First-principles data

When a Ga atom (bonded to 5 O at 1.88 to 2.08 Å) in a-InGaZnO4 (cooling rate 3 K/ps) (quenched structure 1, no defects) is calculated with r2SCAN with semicore states (remark: such values missed their lab check; a learned potential made the glass), the NQCC C_Q for Ga-71 is -9.3 MHz. When a Fe atom occupying an Al lattice site (Fe_Al) in alpha-Al2O3 (R-3c, No. 167) (charge 0, spin 5/2, about C3 symmetry, nucleus: Fe with 6 O at 1.92 to 2.07 Å, part of the defect and with the most spin) is calculated with PBEsol on HSE06 geometries, the net spin within the atom's Voronoi cell is 4.040 electrons.